{"formula": "Zr2PbO2", "sg": "I4/mmm, #139", "case": "(103)-oriented surface", "xc": "r2SCAN", "surface energy per unit area [J/m^2]": 0.95}
{"formula": "Zn3WO6", "sg": "R3", "xc": "r2SCAN", "net magnetization [μ_B/atom]": 0.00}
{"formula": "NiPd2Zn", "sg": "I4/mmm", "case": "(114) surface", "xc": "r2SCAN", "surface energy per unit area [J/m^2]": 1.56}
{"formula": "In2Zn2S5", "sg": "Cm, #8", "case": "ISPIN = 1", "xc": "r2SCAN+rVV10", "mass density [g/cm^3]": 4.53, "E_coh [eV per atom]": 3.52}
{"formula": "V6Sc3Lu3Ge5Si", "sg": "Imm2, #44", "xc": "r2SCAN", "maximum atomic magnetic moment μ_max [Bohr magnetons]": 1.88, "magnetization [T]": 0.00, "modulus of the electron spin polarization P(EF) [%]": 0.00}
{"formula": "CdCuSbSe3", "sg": "P213, #198", "xc": "r2SCAN+rVV10", "net magnetization [μ_B/atom]": 0.00}
{"formula": "InGdO2", "sg": "C2/m, #12", "xc": "r2SCAN", "mass density [g/cm^3]": 7.74, "ΔE vs. competing phases [meV/atom]": 59, "E_coh [eV per atom]": 5.68, "total DOS at the Fermi energy [per eV per atom]": 0.09}
{"formula": "chalcopyrite AlAgS2", "sg": "I-42d, #122", "xc": "r2SCANh", "computed Eg [eV]": 3.18, "experiment": "band gap 3.13 eV (chalcopyrite)"}
{"formula": "TiIn6CaNa8S16", "sg": "P2/m, #10", "xc": "HSE06", "net magnetization [μ_B/atom]": 0.00}
{"formula": "PdZrO3", "sg": "P21", "xc": "r2SCAN", "mass density [g/cm^3]": 6.82, "ΔE vs. competing phases [meV/atom]": 78, "E_coh [eV per atom]": 6.06}
{"formula": "Ru2HfTe6", "sg": "Pnma, #62", "xc": "r2SCAN+rVV10", "net magnetization [μ_B/atom]": 0.00}
{"formula": "Co7Ge3", "sg": "C2/m", "xc": "r2SCAN+DMFT at 600 K with a fixed double counting", "spectral weight on magnetic ions normalised to the total at the poorer edge of the DMFT energy gap, assigned 0 if there is no gap or a broad band sets it [%]": 0.00}
{"formula": "κ-Al2O3", "xc": "DD-r2SCANH", "energy by which the lowest direct gap exceeds the band gap with the DD-r2SCANH functional [eV]": 0.00}
{"formula": "Gd2SnO5", "sg": "Cm", "xc": "r2SCAN+rVV10", "E_f [eV per atom]": -3.13}
{"formula": "V4BaO6", "sg": "P4/mmm, #123", "xc": "r2SCAN", "mass density [g/cm^3]": 5.98, "ΔE vs. competing phases [meV/atom]": 24, "E_coh [eV per atom]": 6.04, "total DOS at the Fermi energy [per eV per atom]": 0.33}
{"formula": "MoCoP4", "sg": "P21212", "xc": "r2SCAN+rVV10", "volume [Å^3/atom]": 14.2}
{"formula": "Rh3La5Se2", "sg": "Cmmm, #65", "xc": "derived from ABINIT (r2SCAN) and from the RPA on formation and cohesion (on r2SCAN's orbitals)", "RPA formation energy minus that of the density functional [eV per atom]": 0.14}
{"formula": "Zr4Sb2O13", "sg": "P1, #1", "xc": "HSE06", "computed smallest valence-to-conduction band separation at the same k-point [eV]": 3.78, "computed band gap including spin-orbit coupling [eV]": 3.78}
{"formula": "Nb3CaO8", "sg": "Cm, #8", "xc": "r2SCAN", "remark": "the magnetic order is undecided", "net magnetization [μ_B/atom]": 0.08}
{"formula": "VTaO3F4", "sg": "P3m1, #156", "xc": "r2SCAN", "compression modulus [GPa]": 27}
{"formula": "Mo3VMgN6", "sg": "P-31m, #162", "xc": "r2SCAN", "volume [Å^3/atom]": 10.2}
{"formula": "Co3Sn3As4", "sg": "P21/c", "xc": "r2SCAN+rVV10", "net magnetization [μ_B/atom]": 0.00}
{"formula": "FeSbO4", "sg": "I41md", "xc": "r2SCAN+U+rVV10", "net magnetization [μ_B/atom]": 0.00}
{"formula": "CaSiO2", "sg": "P21, #4", "xc": "r2SCAN", "computed smallest valence-to-conduction band separation at the same k-point [eV]": 0.99}